Calculated properties

crystal; space group; case; theory; remark; isotropic HFCC for ¹³C [MHz]; ¹³C anisotropic hyperfine parameter b (A∥ = a + 2b) [MHz]
3C-SiC; F-43m, #216; B dopant on a C site adjacent to a B dopant on a C site, 3C polytype, charge -1, spin 1/2, about C2v symmetry, nucleus: C with 4 Si at 1.88 to 1.91 Å, 3.11 Å from the atom with the most spin, mean of 2 alike; r2SCAN on HSE06 geometries; in a test radical the isotropic part was over 25% off the all-electron value; 22.6; 5.31
cubic diamond (C); -; substitutional N impurity adjacent to the vacancy, charge 0, spin 1/2, about Cs symmetry, nucleus: C with 4 C at 1.54 to 1.56 Å, 2.43 Å from the atom with the most spin, mean of 2 alike; r2SCAN on HSE06 geometries; "may be spin-contaminated; in a test radical the isotropic part was over 25% off the all-electron value"; 35.4; 4.98